Simulation summary

Task: estimate the r²SCAN+D3(BJ)-ATM result for substitutional zinc on the aluminum site (site 2 of 3) in InAl$_{5}$N$_{4}$As$_{2}$ (R3, rhombohedral) (1 in 10).
Answer: substitution energy E$_{sub}$ 2.56 eV

Task: estimate the HSE result for substitutional lutetium on the barium site in Ba$_{2}$RuN$_{2}$ (I4/mmm, tetragonal) (1 in 10) (remark: doubtful: it includes the strain energy of another functional's geometry).
Answer: substitution energy E$_{sub}$ -0.32 eV

Q: What does TM give for Ga substituting for Si (next to 4 C) in Si2C (I-4m2) (1 in 20) (remark: doubtful: it includes the strain energy of another functional's geometry)?
A: The substitution energy E$_{sub}$ is 0.17 eV.

Task: estimate the GGA-PBEsol result for substitutional bismuth on the niobium site in Cs$_{2}$NbBr$_{2}$I$_{4}$ (I4/mmm, tetragonal) (1 in 4).
Answer: substitution energy E$_{sub}$ 0.05 eV

Q: What does r²SCAN give for Ti substituting for V in Ca3V2O8 (C2/m) (1 in 8)?
A: The substitution energy E$_{sub}$ is 1.53 eV.

Q: What does revTPSS give for substitutional nitrogen on the carbon site (site 1 of 4) in Ge$_{11}$SiC$_{4}$ (Pm, monoclinic) (1 in 8) (remark: doubtful: it includes the strain energy of another functional's geometry)?
A: The substitution energy E$_{sub}$ is -0.04 eV.

Task: estimate the PBEsol+SOC result for substitutional indium on the germanium site in Hf$_{2}$Ge (I4/mcm, tetragonal) (1 in 8).
Answer: substitution energy E$_{sub}$ 2.12 eV

Q: What does GAM give for substitutional manganese on the silver site in Ba$_{2}$RhAgN (P4/mmm, tetragonal) (1 in 6) (remark: doubtful: it includes the strain energy of another functional's geometry)?
A: The substitution energy E$_{sub}$ is 1.35 eV.

Task: estimate the HSE result for substitutional zirconium on the hafnium site (3-fold site) in Hf$_{8}$C$_{4}$N (R-3m, rhombohedral) (1 in 16).
Answer: substitution energy E$_{sub}$ -0.02 eV

Task: estimate the rMS-RPBEl result for Sn substituting for Cu in stannite Cu2ZnGeSe4 (I-42m) (1 in 8) (remark: doubtful: it includes the strain energy of another functional's geometry).
Answer: substitution energy E$_{sub}$ 1.57 eV

Task: estimate the HSE result for substitutional germanium on the gallium site (9-fold site) in Sr$_{2}$Ga$_{2}$Al (C2/m, monoclinic) (1 in 12).
Answer: substitution energy E$_{sub}$ -0.59 eV

Q: What does PET-OMat-S (machine-learned potential) give for Au substituting for Pt in Rb3PtH5 (P4/mbm) (1 in 4)?
A: The substitution energy E$_{sub}$ is 1.39 eV.

Task: estimate the HSE result for substitutional germanium on the cobalt site in CoSn$_{2}$ (I4/mcm, tetragonal) (1 in 8) (remark: doubtful: it includes the strain energy of another functional's geometry).
Answer: substitution energy E$_{sub}$ 0.95 eV

Task: estimate the HSE result for V substituting for Cr in MgCoCrS4 (Imma) (1 in 4) (remark: doubtful: it includes the strain energy of another functional's geometry).
Answer: substitution energy E$_{sub}$ -0.73 eV

Q: What does PET-OMat-S (machine-learned potential) give for substitutional magnesium on the beryllium site in Li$_{2}$BeSiTe$_{4}$ (I-4, tetragonal) (1 in 4)?
A: The substitution energy E$_{sub}$ is -0.84 eV.

Q: What does GGA-PBEsol give for substitutional zinc on the gold site in CsRb$_{2}$Au$_{3}$As$_{2}$ (R-3m, rhombohedral) (1 in 12) (remark: doubtful)?
A: The substitution energy E$_{sub}$ is 0.61 eV.

Task: estimate the r²SCAN+rVV10 result for substitutional chlorine on the iodine site in AuI (Fddd, orthorhombic) (1 in 16).
Answer: substitution energy E$_{sub}$ -0.23 eV

Q: What does rMS-RPBEl give for substitutional zinc on the nickel site (11-fold site) in CaNi$_{6}$As$_{4}$ (P-6m2, hexagonal) (1 in 18) (remark: doubtful: it includes the strain energy of another functional's geometry)?
A: The substitution energy E$_{sub}$ is 0.82 eV.

Task: estimate the TM result for substitutional zirconium on the titanium site in TiNiAl$_{5}$ (R3m, rhombohedral) (1 in 4) (remark: doubtful: it includes the strain energy of another functional's geometry).
Answer: substitution energy E$_{sub}$ 0.35 eV

Task: estimate the r²SCAN+rVV10 result for substitutional gold on the nickel site in PtPd$_{4}$Ni$_{4}$ (I4/mmm, tetragonal) (1 in 12).
Answer: substitution energy E$_{sub}$ 0.05 eV

Task: estimate the SOGGA result for Cd substituting for Al (13-fold site) in Ti6Ir7Al16 (Fm-3m) (1 in 16).
Answer: substitution energy E$_{sub}$ 1.75 eV

Q: What does r²SCAN give for substitutional phosphorus on the tellurium site (next to 2 V and 1 Zr) in a sheet of ZrV$_{2}$Te$_{6}$ (1 in 18)?
A: The substitution energy E$_{sub}$ is 0.74 eV.

Q: What does PET-OMat-S (machine-learned potential) give for substitutional gallium on the zinc site (11-fold site) in Ir$_{2}$AuZn$_{4}$ (Cmmm, orthorhombic) (1 in 16)?
A: The substitution energy E$_{sub}$ is -0.39 eV.

Task: estimate the MACE-MPA-0 (machine-learned potential) result for substitutional sodium on the titanium site (next to 10 Pd and 4 Ti) in Ti$_{3}$Pd$_{5}$ (P4/mmm, tetragonal) (1 in 12).
Answer: substitution energy E$_{sub}$ 2.36 eV

Q: What does HSE give for substitutional scandium on the zirconium site in Zr$_{3}$O (P6$_{3}$22, hexagonal) (1 in 18)?
A: The substitution energy E$_{sub}$ is -0.16 eV.

Q: What does PET-OMAD-S (machine-learned potential) give for substitutional selenium on the tellurium site in In$_{4}$TeS$_{3}$ (Pm, monoclinic) (1 in 4)?
A: The substitution energy E$_{sub}$ is -0.56 eV.

Task: estimate the r²SCAN result for substitutional zinc on the gallium site in CrPt$_{6}$Ga (P4/mmm, tetragonal) (1 in 4).
Answer: substitution energy E$_{sub}$ 0.20 eV

Task: estimate the PET-MAD-S 1.6 (machine-learned potential) result for substitutional indium on the gold site in Sc$_{2}$AuAg$_{3}$ (P4mm, tetragonal) (1 in 4).
Answer: substitution energy E$_{sub}$ 0.85 eV

Q: What does PET-OMat-S (machine-learned potential) give for substitutional antimony on the tin site in SnSiTe$_{3}$ (P-1, triclinic) (1 in 6)?
A: The substitution energy E$_{sub}$ is 0.33 eV.

Q: What does LDA give for substitutional selenium on the arsenic site in KLi$_{2}$As (R-3m, rhombohedral) (1 in 16) (remark: doubtful: it includes the strain energy of another functional's geometry)?
A: The substitution energy E$_{sub}$ is -0.75 eV.

Task: estimate the GGA-PBEsol result for substitutional gallium on the aluminum site (6-fold site) in Ca$_{3}$Mg$_{2}$Al$_{7}$ (C2/m, monoclinic) (1 in 21).
Answer: substitution energy E$_{sub}$ -0.17 eV

Q: What does HSE give for P substituting for Ge in Zr3GeO8 (I-42m) (1 in 4) (remark: doubtful: it includes the strain energy of another functional's geometry)?
A: The substitution energy E$_{sub}$ is 0.73 eV.